1. In$_2$Co$_2$La$_7$ in Cmmm: DFT-r2SCAN reflectivity at 450 nm 52 %, reflectivity at 550 nm 53 %, reflectivity at 633 nm 54 %, reflectivity at 650 nm 55 %
2. Zr2Ir5Al in Pbam: DFT-r2SCAN unscreened Drude plasma energy 2.85 eV, smallest eigenvalue of the unscreened plasma frequency tensor 2.48 eV, energy of the lowest-lying plasmon 14.80 eV, solar absorptance of an opaque sample 45 %, T$_{lum}$ (film thickness 10 nm) 17 %, width of the hyperbolic region 0.00 eV
3. Zn$_2$PdRh in P4/mmm: DFT-r2SCAN ε$_2$ at 3 eV excluding the intraband (Drude) term 10, ε$_2$ at 5 eV excluding the intraband (Drude) term 5.3
4. CoOF3 in C2/m: r2SCAN+U+rVV10 B/G 3.34, speed of longitudinal sound waves 4.16 km/s, shear-wave speed c$_s$ 1.93 km/s, average acoustic velocity 2.17 km/s, Debye temp. 285 K, κ$_{min}$ 0.87 W m-1 K-1